Computed values

- low-density a-InGaZnO4 model with ρ = 5.53 g·cm⁻³, O atom (bonded to 1 In, 1 Ga and 1 Zn; to 1 In, 1 Ga and 2 Zn without the defect; 2.33 Å from the defect) at an O vacancy holding one H (charge +1; as H on metal; the missing O was bonded to 1 In, 2 Ga and 1 Zn; nearest metals Ga at 1.7 Å, In at 2.5 Å, Ga at 2.6 Å, Zn at 2.7 Å and Ga at 3.4 Å): LAK on r2SCAN geometries (remark: such values missed their lab check; a learned potential made the glass) quadrupole coupling C_Q of ¹⁷O 5.96 MHz